Calculated properties

According to DFT-r2SCAN, V5Fe10Ga4Ge [#87] has a shear modulus of 97 GPa and a Young's modulus of 241 GPa. According to DFT-r2SCAN, Ti5Fe6Ga [Cmmm] has a formation energy of -0.2 eV/atom. According to DFT-r2SCAN, AgIr2O5 [#10] has a volume of 11 Å³/atom. According to DFT-r2SCAN, RbCdInBi2 [Cmme] has a formation energy of -0.3 eV/atom. According to DFT-r2SCAN, Cd3Pt(OH)6F2 [#12] has an electronic permittivity by r2SCAN of 2.79. At the r2SCAN+rVV10 level, Hf3S5 [#12] shows a density of 7.06 g/cm³, an energy above competing phases of 6 meV/atom, a cohesive energy of 6.22 eV/atom and a states at Fermi level of 0.29 per eV per atom. According to DFT-r2SCAN, V4N3 [#55] has a net magnetic moment of 0.0 μB/atom. At the r2SCAN+U level, SrY2NiO5 [#15] shows a formation energy of -3.1 eV/atom.